InSb3S6, sheet by PBE+D3(BJ) (remark: doubtful) -> ionization potential 5.54 eV